Computed values

mBJ+SOC gives ordered Sn₀.₂₅Si₀.₇₅C (space group P-43m) ((111) plane strained biaxially by -1%) an electron effective mass m* of 0.47 m0. Stillinger-Weber (force field) predicts that HgZn5Te6 (space group Cm) (-3% biaxial strain in the (100) plane, other dimensions held) has a total energy per atom referenced to zero strain of 20.89 meV per atom and an average in-plane normal stress (+ tensile, − compressive) of -4.222 GPa. LDA gives MnFeCoNi (space group Pmm2) (+1.6% biaxial strain in the (001) plane) (remark: doubtful: the cells may be in different spin or electronic states, so their differences needn't come from the stated change) a near-Fermi-level density of states (DOS, window half-width ≈ 0.2 eV) of 1.393 states/eV per atom, a Fermi-surface average of vF of 2.242 10⁵ m/s, a spin polarization P close to the Fermi level of -11.85 % and a maximum spin magnetic moment on a single atom of 1.982 Bohr magnetons. MACE-MPA-0 (machine-learned potential) gives ordered LiTa₀.₅Nb₀.₅O₃ (space group R-3) ((0001) plane strained biaxially by +2.4%) a mean atomic volume of 11.4 A^3/atom. PET-OMat-S (machine-learned potential) gives an atomically thin sheet of GeSe (germanium selenide) (+0.75% in-plane biaxial strain) (remark: without LO-TO splitting) a top zone-centre optical mode of 233 cm^-1. PBEsol gives AlTaO₄ (aluminum tantalate) (space group C2/c) (remark: without LO-TO splitting) a top zone-centre optical mode of 801 cm^-1. HSE06@PBE gives ordered Ge₀.₅Si₀.₅O₂ (space group Cmmm) (at 3 GPa) a calculated electronic band gap of 5.29 eV. HSE06@PBE predicts that a sheet of AlGa5Se6 has a calculated electronic band gap of 2.70 eV.